DFT results

According to DFT (LDA), Al₆PtCuRu₄ (#12) has a near-Fermi-level density of states (DOS, window half-width ≈ 0.4 eV) of 0.214 states/eV per atom.

At the DFT-PBEsol level, CdZnPt₈Co₂ (#139) (at 10 GPa) shows a near-Fermi-level density of states (DOS, window half-width ≈ 0.4 eV) of 0.806 states/eV per atom, a spin polarisation in the vicinity of the Fermi level of -23.49 % and a maximum atom-resolved spin moment of 1.943 μB.

At the DFT (r2SCAN) level, HfY₂P₃ (#139) shows a near-Fermi-level density of states (DOS, window half-width ≈ 0.4 eV) of 0.245 states/eV per atom and an ω_max(Γ) of the simulation cell of 339.1 1/cm.

At the MS-PBEl level, ZrSi (#11) shows a near-Fermi-level density of states (DOS, window half-width ≈ 0.4 eV) of 0.329 states/eV per atom.

According to hybrid DFT (HSE06), A15 GaMo₃ has a near-Fermi-level density of states (DOS, window half-width ≈ 0.4 eV) of 0.363 states/eV per atom.

According to DFT (r2SCAN), Pd₄HfLu₃ (#8) has a near-Fermi-level density of states (DOS, window half-width ≈ 0.4 eV) of 0.543 states/eV per atom and an enthalpy of mixing ΔH_mix from the Cmcm end members LuPd and HfPd of 12.05 meV per atom.

According to hybrid DFT (HSE06), Pd₃Pt₆ScY₂ (#12) has a near-Fermi-level density of states (DOS, window half-width ≈ 0.4 eV) of 0.485 states/eV per atom, an ω_max(Γ) of the simulation cell of 214.2 1/cm and an enthalpy of mixing ΔH_mix from the P4/mmm end members YPt₂Pd and ScPt₂Pd of 9.065 meV per atom.

According to WC, IrTi₆Sb (#200) has a near-Fermi-level density of states (DOS, window half-width ≈ 0.4 eV) of 1.284 states/eV per atom.

According to LAK, MoTiGeC₃ (#156) (+1.6% biaxial strain in the (0001) plane, other dimensions held) has a near-Fermi-level density of states (DOS, window half-width ≈ 0.4 eV) of 0.167 states/eV per atom.

According to HSEsol+SOC, SnAlMo₁₀ (#12) has a near-Fermi-level density of states (DOS, window half-width ≈ 0.4 eV) of 0.659 states/eV per atom.

At the DFT-PBEsol level, GaCuZr₄ (#97) shows a near-Fermi-level density of states (DOS, window half-width ≈ 0.4 eV) of 1.054 states/eV per atom.

According to WC, In₂ScLu (#123) has a near-Fermi-level density of states (DOS, window half-width ≈ 0.4 eV) of 0.826 states/eV per atom.